Calculated properties

crystal	symmetry	system	functional	remark	result
monoclinic Al5GaMn4	C2/m	-	AM05	-	magnetization M 0.90 Bohr magnetons per atom
InGa3PAs3	R3m	(11-20) surface, 10.1 Å film	HSE06 hybrid DFT	-	E_vac − E_CBM 3.95 eV
rhombohedral Ti3HfC2N2	R3m	-	GGA-PBEsol	-	density of states within about 0.2 eV of the Fermi energy 0.320 states/eV per atom; shear modulus (VRH average) 196.0 GPa; Hill Young's modulus E_H 474.4 GPa; C11 528.0 GPa; C12 134.7 GPa; C13 155.8 GPa
tetragonal Sn4CdTe5	I4/m	-	GGA-PBEsol	doubtful	density of states within about 0.4 eV of the Fermi energy 0.194 states/eV per atom
CsKMg2SbAs	Imm2	-	HSE06 hybrid DFT	-	theoretical E_gap 1.65 eV
hcp Sn	P63/mmc	(0001) surface, 10.6 Å film	HSE06 hybrid DFT	-	density of states within about 0.2 eV of the Fermi energy 0.580 states/eV per atom
orthorhombic bismuth oxysulphide (Bi2O2S)	Pnnm	(100)-oriented surface, 7.6 Å thick film	r2SCAN meta-GGA	-	E_vac − E_CBM 3.11 eV
trigonal VTaN	P3m1	neutral N_i, supercell of 27 atoms	HSE06 hybrid DFT	-	density of states within about 0.4 eV of the Fermi energy 0.419 states/eV per atom
tetragonal Pd3Pt	I4/mmm	(100)-oriented surface, 3.9 Å thick film	GGA-PBEsol	-	density of states within about 0.2 eV of the Fermi energy 2.007 states/eV per atom
monoclinic GaAuY4O	P2_1/m	neutral Au_Ga, supercell of 28 atoms	r2SCAN meta-GGA	-	average displacement of first-nearest-neighbor atoms away from the defect site -0.036 Å; maximum displacement of a host atom from its unrelaxed position 0.083 Å
trigonal Hf6CN	P-31c	-	SevenNet-0 (machine-learned potential)	-	bulk modulus B_0 150 GPa
tetragonal Ga4InP2As3	I-4m2	neutral P_Ga (next to 4 As), supercell of 50 atoms	r2SCAN meta-GGA	-	average displacement of first-nearest-neighbor atoms away from the defect site 0.059 Å; maximum displacement of a host atom from its unrelaxed position 0.074 Å
orthorhombic Cu4Au3Mn	Pmma	Zn_Mn, on 1 of 4 sublattice sites	r2SCAN meta-GGA	-	energy of substitution 0.02 eV
tetragonal CuLaCa2	P4mm	-	DFT-LDA	-	density of states within about 0.2 eV of the Fermi energy 1.283 states/eV per atom; average v_F 2.161 10⁵ m/s
Rb3KS2	P-4m2	Bi substituting for S, 1 in 8	HSE06 hybrid DFT	doubtful	theoretical largest E_g near the Fermi energy 0.893 eV
Cd2ZnS2Se	Cm	Ga substituting for Zn, 1 in 5	r2SCAN meta-GGA	-	lattice parameter along the a axis 7.169 Å; b lattice parameter 12.29 Å; c 4.115 Å; ⟨d⟩ from the doped site to its 4 NNs 2.455 Å; relative change in volume per atom 1.391 %
tetragonal Pt4Co3Fe	I4/mmm	Mn_Co (next to 4 Co and 8 Pt), on 1 of 12 sublattice sites	r2SCAN meta-GGA	doubtful: it includes the strain energy of another functional's geometry	energy of substitution -1.17 eV
cubic Cs2SiH6	Fm-3m	Al_Si, on 1 of 8 sublattice sites	GGA-PBEsol	-	net spin magnetization integrated over the cell 1 Bohr magnetons; largest atomic spin magnetic moment 0.095 Bohr magnetons
hexagonal W3Ti2N5	P-6m2	neutral V_W (site 1 of 2), supercell of 40 atoms	SCAN+rVV10	-	density of states within about 0.4 eV of the Fermi energy 0.348 states/eV per atom
hexagonal hafnium digermanide (HfGe2)	P6_222	(0001)-oriented surface, 21.0 Å thick film	GGA-PBEsol	-	density of states within about 0.2 eV of the Fermi energy 0.443 states/eV per atom
orthorhombic GaBNP	Pmc2_1	neutral V_P, 32-atom supercell, elemental reference states	GGA-PBEsol	-	E_form 2.85 eV
NaTmS2	R-3m	(11-20) surface, 3.9 Å film	GGA-PBEsol	-	surface energy σ 0.73 J m⁻²
monoclinic Zn4Cu2Y3	C2/m	(001)-oriented surface, 7.6 Å thick film	GGA-PBEsol	-	WF 3.64 eV
CuTiO3	P-1	-	r2SCAN+rVV10	doubtful	largest atomic spin magnetic moment 0.677 Bohr magnetons
ScIn2CrO6	R3	Mg substituting for Cr, 1 in 4	r2SCAN+rVV10	-	net spin magnetization integrated over the cell 8 Bohr magnetons; largest atomic spin magnetic moment 2.334 Bohr magnetons
tetragonal CuNiPd	I4mm	(110)-oriented surface, 7.5 Å thick film	r2SCAN meta-GGA	-	magnetization M 0.34 Bohr magnetons per atom
tetragonal Al4Ru5Cr	P4/mmm	(110)-oriented surface, 8.4 Å thick film	GAM	doubtful	WF 4.62 eV
In4AlAs2Sb3	Imm2	(100) surface, 8.9 Å film	r2SCAN meta-GGA	-	E_vac − E_CBM 3.87 eV
rhombohedral lithium selenoindate (LiInSe2)	R-3m	(11-20)-oriented surface, 11.7 Å thick film	HISS	-	E_vac − E_CBM 3.91 eV
tetragonal Co2CaSiGe	I4mm	neutral N_i, supercell of 25 atoms	r2SCAN meta-GGA	-	density of states within about 0.4 eV of the Fermi energy 0.463 states/eV per atom
tetragonal NdSF	P4/nmm	(100)-oriented surface, 3.9 Å thick film	HSE06 hybrid DFT	-	E_vac − E_CBM 3.30 eV
rhombohedral Bi6AuPd3Sb2	R-3	(0001)-oriented surface, 4.0 Å thick film	r2SCAN meta-GGA	doubtful: the cells may differ in a second way, such as a distortion that only some of them made, so their differences needn't come from the stated change	surface energy σ 0.33 J m⁻²